Computed values

DD-PBE0 predicts that SrSnN2 in I-42d has a calculated band-gap energy of 2.40 eV.

DFT-PBEsol gives cubic double perovskite barium magnesium rhenium oxide a calculated band-gap energy of 0.00 eV.